DFT results

amorphous indium-gallium oxide (2:1 In:Ga), O atom (bonded to 1 In and 2 Ga; to 1 In and 3 Ga without the defect; 3.92 Å from the defect) at an O vacancy holding one H (charge -1; as H on metal; the missing O was bonded to 2 In and 1 Ga; nearest metals In at 1.4 Å, In at 1.9 Å, Ga at 2.2 Å, In at 3.4 Å and In at 3.4 Å) by r²SCAN (remark: not checked against measurements; a learned potential made the glass; metals trap two of the electrons, and in HSE06 such forms are almost never as stable as charge +1; without the cell's charged background, about 0.2 eV higher per unit of positive charge; with the core hole its sign may differ) → O 1s binding energy shift in the initial-state approximation, relative to the O mean in the pristine film 0.09 eV, initial-state O 1s core-level shift (CLS) from the same atom's binding energy in the pristine structure 0.22 eV
amorphous Si3N4, surface groups: 4.3 NH2/nm² + 4.3 NH/nm², tricarbonyl(2,3-dimethylbutadiene)ruthenium adsorbed, 1.16 nm² surface unit cell by transition-state theory on optB88-vdW//r2SCAN+rVV10 (remark: not checked against measurements; one patch of a glass that a learned potential made; the slab has a lower form) → Arrhenius activation energy of molecular desorption at 250 °C 0.81 eV, log10 of the rate coefficient for molecular desorption in s⁻¹ at 150 °C 8.2, log10 of the rate coefficient for molecular desorption in s⁻¹ at 250 °C 10.1, log10 of the rate coefficient for molecular desorption in s⁻¹ at 350 °C 11.3, log10 of the rate coefficient for molecular desorption in s⁻¹ at 450 °C 12.2
amorphous gallium-zinc oxide (1:2 Ga:Zn), Ga atom (bonded to 4 O at 1.82 to 1.92 Å), undefected host, quenched structure no. 1 by LAK on r2SCAN geometries (remark: such values missed their lab check; a learned potential made the glass) → ⁷¹Ga C_Q 15.9 MHz
gaseous EtCpH, name: 1-ethylcyclopentadiene by ωB97X-D3(BJ) → shortest distance between bonded carbon and hydrogen atoms 1.092 Å, longest bonded C–H distance 1.106 Å, shortest C–C bond length 1.348 Å, max. bond length d(C-C) 1.526 Å
gas-phase dissociation WO2(OH)(OtBu)⁻ → WO(OH)(OtBu)⁻ + O by ωB97M-V//ωB97X-D3(BJ) (remark: not checked against measurements) → energy change on dissociation at 0 K 7.22 eV
the gas-phase dissociative electron attachment e⁻ + SiFBr3 → SiBr3⁻ + F by PBE0-D3(BJ)//ωB97X-D3(BJ) (remark: not checked against measurements) → Eth (thermochemical, 0 K) 3.13 eV
solid Ga2O3 in C2/m, etch reaction 1/2 Ga2O3(s) + 3 Htfac(g) → Ga(tfac)3(g) + 1.5 H2O(g) (tfac = trifluoroacetylacetonate) by ωB97M-V//r2SCAN+rVV10 (remark: only r2SCAN+rVV10 has a lab check's verdict) → overall reaction energy, normalized per atom removed -0.29 eV
isolated system of one neutral lutetium atom and one neutral bismuth atom, collision: head-on, energy: CM frame, electronic state: lowest found by scalar-relativistic MP2 (remark: not checked against measurements; lacks spin-orbit coupling, which matters here) → distance of closest approach at 1 eV 2.113 Å, distance of closest approach at 3 eV 2.019 Å, distance of closest approach at 10 eV 1.826 Å, distance of closest approach at 30 eV 1.583 Å, distance of closest approach at 100 eV 1.290 Å